4H-SiC (space group P63mc), interstitial Ar, with the pure elements as reservoirs by HSE (remark: a lower state may be missing; not checked against measurements) => midgap formation energy 13.69 eV, favoured charge state with the Fermi energy at the middle of the band gap 1 e, ΔE_f(q = +2) with the Fermi energy at the VBM 10.74 eV, ΔE_f(q = +1) with the Fermi energy at the VBM 12.12 eV, ΔE_f(q = 0) with the Fermi energy at the VBM 13.70 eV
reaction Al(C2H5)(Cp)* → Al(Cp)* + C2H5* on Al-terminated θ-CuAl2(001) by harmonic transition-state theory on r²SCAN+rVV10//rev-vdW-DF2 (remark: the same calculation in rev-vdW-DF2 missed its lab check on barriers; a bond is so stretched that an adsorbate may be little more than its pieces; the path may not begin at the reactant's pose) => log10 k_f(200 °C) in s⁻¹ 8.8, log10 k_f(300 °C) in s⁻¹ 9.4, log10 k_f(400 °C) in s⁻¹ 9.8